Computed values

monoclinic Cd2 Mg2 S1 Se5 Zn2 (C2, monoclinic) / HSE06 / computed band gap E$_{g}$: 2.37 eV
cubic In1 Ni3 (Pm-3m, cubic), uniaxial strain ∥ [110]: -1% / PBEsol+SOC / magnetization M: 0.17 μ_B/atom
TiGaTa2C4 (P2/m) / HSEsol / computed band gap E$_{g}$: 0.00 eV
hexagonal Ag1 Cu1 Ga2 O4 (P-6m2, hexagonal), under biaxial strain of -1.2% in the (0001) plane / r2SCANh / computed band gap E$_{g}$: 1.47 eV
SnPbGe2Si8 (P1) / LAK (remark: doubtful: it includes the strain energy of another functional's geometry) / formation energy from the elements: 0.16 eV per atom
MgHgGe2P4 (I-4) / PBEsol / C$_{33}$: 93.77 GPa / C$_{44}$: 45.48 GPa / Γ-point frequency of the computational cell's topmost phonon branch: 380.8 cm^-1 / isotropic Poisson ratio (VRH): 0.295 / longitudinal wave velocity of the polycrystalline aggregate: 5.013 km/s / speed of sound (shear waves, polycrystal): 2.701 km/s
tetragonal Hf1 Mo1 Zr1 (I4mm, tetragonal) / r2SCAN-L / DOS near E$_{F}$ (about ±0.2 eV): 1.499 states/eV per atom / Fermi velocity averaged over the Fermi surface: 3.021 10⁵ m/s
Au2In2Se3S (Pm) / PET-MAD-S 1.6+D3(BJ) (machine-learned potential) / lowest ω$_{opt}$(Γ) (< 0 if imaginary): 28.97 cm^-1
orthorhombic perovskite YInO$_{3}$, under +2.25% shear between [001] and [010] / MACE-MPA-0 (machine-learned potential) / strain-induced change in total energy: 0.994 meV/atom / shear stress component: 1.060 GPa
monoclinic Ba1 Br2 Cd1 O2 Pb1 (Cm, monoclinic) / SevenNet-l3i5 (machine-learned potential) / lowest ω$_{opt}$(Γ) (< 0 if imaginary): 47.57 cm^-1
rhombohedral S3 Sc2 (R-3, rhombohedral) / MACE-MPA-0 (machine-learned potential) / volume per atom: 21.8 Å3/atom
monoclinic Nb1 O7 Sr2 Ta1 (Cm, monoclinic) / MACE-MPA-0 (machine-learned potential) / formation energy from the elements: -3.09 eV per atom
monoclinic B1 Cu1 O1 Se1 (Cc, monoclinic) / PBEsol / average distance from the O site to its 2 nearest neighbors: 1.402 angstrom
LaAg2GeSi (I4mm), -1.2% biaxial strain in the (001) plane / HISS / lowest ω$_{opt}$(Γ) (< 0 if imaginary): 98.68 cm^-1
ScTi2N3 (P-3m1), on the lattice of ScHf2N3 / r²SCAN / ρ$_{0}$ × λ (∥ c): 29.55 10⁻¹⁶ Ω m²
monoclinic As3 Ga3 In1 Sb1 (Pm, monoclinic) / PET-OMat-S (machine-learned potential) (remark: without LO-TO splitting) / top zone-centre optical mode: 234 cm^-1